Sr3Lu2O6 (space group I4/mmm) / r²SCAN shifted to the HSE06 gap / direct absorption onset at α = 1 μm⁻¹: 5.10 eV / calculated optical absorption onset relative to E_g: 0.86 eV / direct absorption onset at α = 10 μm⁻¹: 5.58 eV / α_dir(589 nm): 0.00 per μm / ideal PCE at 0.5 μm absorber thickness (direct transitions only): 0.0 %
triclinic FeGeF₆ (space group P1̄) / r²SCAN+U shifted to the HSE06 gap / direct absorption onset at α = 1 μm⁻¹: 5.29 eV / calculated optical absorption onset relative to E_g: 1.72 eV / direct absorption onset at α = 10 μm⁻¹: 7.74 eV / α_dir(589 nm): 0.00 per μm / ideal PCE at 0.5 μm absorber thickness (direct transitions only): 0.0 %
Rb3LiCe2O6 (space group C2/m) / r²SCAN shifted to the HSE06 gap / direct absorption onset at α = 1 μm⁻¹: 4.48 eV / calculated optical absorption onset relative to E_g: 0.22 eV / direct absorption onset at α = 10 μm⁻¹: 4.66 eV / α_dir(589 nm): 0.00 per μm / ideal PCE at 0.5 μm absorber thickness (direct transitions only): 0.0 %
orthorhombic Sn₂BiYO₇ (space group Imma) / r²SCAN shifted to the HSE06 gap + spin-orbit coupling / direct absorption onset at α = 1 μm⁻¹: 4.05 eV / calculated optical absorption onset relative to E_g: 0.37 eV / direct absorption onset at α = 10 μm⁻¹: 4.29 eV / α_dir(589 nm): 0.00 per μm / ideal PCE at 0.5 μm absorber thickness (direct transitions only): 0.0 %
triclinic C₁₈H₂₈CoN₁₄O₂S₂ (space group P1̄) / r²SCAN+rVV10 shifted to the HSE06 gap / direct absorption onset at α = 1 μm⁻¹: 4.95 eV / calculated optical absorption onset relative to E_g: 1.05 eV / direct absorption onset at α = 10 μm⁻¹: 5.02 eV / α_dir(589 nm): 0.00 per μm / ideal PCE at 0.5 μm absorber thickness (direct transitions only): 0.0 %
monoclinic AgLi₅Cl₆ (space group C2/m) / r²SCAN shifted to the HSE06 gap / direct absorption onset at α = 1 μm⁻¹: 6.18 eV / calculated optical absorption onset relative to E_g: 0.94 eV / direct absorption onset at α = 10 μm⁻¹: 7.05 eV / α_dir(589 nm): 0.00 per μm / ideal PCE at 0.5 μm absorber thickness (direct transitions only): 0.0 %
tetragonal Mo₂MnCaO₈ (space group I4̄m2) / r²SCAN+U shifted to the HSE06 gap / direct absorption onset at α = 1 μm⁻¹: 4.98 eV / calculated optical absorption onset relative to E_g: 0.40 eV / direct absorption onset at α = 10 μm⁻¹: 5.37 eV / α_dir(589 nm): 0.00 per μm / ideal PCE at 0.5 μm absorber thickness (direct transitions only): 0.0 %
tetragonal Cd₄SF₆ (space group P4₂/nmc) / r²SCAN shifted to the HSE06 gap / direct absorption onset at α = 1 μm⁻¹: 3.42 eV / calculated optical absorption onset relative to E_g: 0.04 eV / direct absorption onset at α = 10 μm⁻¹: 5.38 eV / α_dir(589 nm): 0.00 per μm / ideal PCE at 0.5 μm absorber thickness (direct transitions only): 1.5 %
tetragonal CrLiF₄ (space group I4₁md) / r²SCAN+U shifted to the HSE06 gap / direct absorption onset at α = 1 μm⁻¹: 5.45 eV / calculated optical absorption onset relative to E_g: 0.21 eV / direct absorption onset at α = 10 μm⁻¹: 5.69 eV / α_dir(589 nm): 0.00 per μm / ideal PCE at 0.5 μm absorber thickness (direct transitions only): 0.0 %
monoclinic C₁₃H₁₆O₂ (space group P2₁) / r²SCAN+rVV10 shifted to the HSE06 gap / direct absorption onset at α = 1 μm⁻¹: 4.50 eV / calculated optical absorption onset relative to E_g: 0.14 eV / direct absorption onset at α = 10 μm⁻¹: 5.01 eV / α_dir(589 nm): 0.00 per μm / ideal PCE at 0.5 μm absorber thickness (direct transitions only): 0.0 %
Rb5Zr2F13 (space group C2/m) / r²SCAN shifted to the HSE06 gap / direct absorption onset at α = 1 μm⁻¹: 8.68 eV / calculated optical absorption onset relative to E_g: 0.23 eV / direct absorption onset at α = 10 μm⁻¹: 9.19 eV / α_dir(589 nm): 0.00 per μm / ideal PCE at 0.5 μm absorber thickness (direct transitions only): 0.0 %
triclinic C₂H₄CdN₈O₂ (space group P1̄) / r²SCAN+rVV10 shifted to the HSE06 gap / direct absorption onset at α = 1 μm⁻¹: 5.21 eV / calculated optical absorption onset relative to E_g: 0.36 eV / direct absorption onset at α = 10 μm⁻¹: 5.38 eV / α_dir(589 nm): 0.00 per μm / ideal PCE at 0.5 μm absorber thickness (direct transitions only): 0.0 %
TlY3O6 (space group R-3) / r²SCAN shifted to the HSE06 gap / direct absorption onset at α = 1 μm⁻¹: 4.12 eV / calculated optical absorption onset relative to E_g: 0.44 eV / direct absorption onset at α = 10 μm⁻¹: 4.50 eV / α_dir(589 nm): 0.00 per μm / ideal PCE at 0.5 μm absorber thickness (direct transitions only): 0.0 %
triclinic GaFrSeS (space group P1̄) / r²SCAN+rVV10 shifted to the HSE06 gap / direct absorption onset at α = 1 μm⁻¹: 3.71 eV / calculated optical absorption onset relative to E_g: 0.10 eV / direct absorption onset at α = 10 μm⁻¹: 4.28 eV / α_dir(589 nm): 0.00 per μm / ideal PCE at 0.5 μm absorber thickness (direct transitions only): 0.6 %
hexagonal AlNiDy₃S₇ (space group P6₃) / r²SCAN shifted to the HSE06 gap (remark: 4f levels left out) / direct absorption onset at α = 1 μm⁻¹: 2.99 eV / calculated optical absorption onset relative to E_g: 0.11 eV / direct absorption onset at α = 10 μm⁻¹: 3.10 eV / α_dir(589 nm): 0.00 per μm / ideal PCE at 0.5 μm absorber thickness (direct transitions only): 4.4 %
monoclinic HgAc₂F₈ (space group C2/m) / r²SCAN shifted to the HSE06 gap / direct absorption onset at α = 1 μm⁻¹: 6.05 eV / calculated optical absorption onset relative to E_g: 0.62 eV / direct absorption onset at α = 10 μm⁻¹: 6.40 eV / α_dir(589 nm): 0.00 per μm / ideal PCE at 0.5 μm absorber thickness (direct transitions only): 0.0 %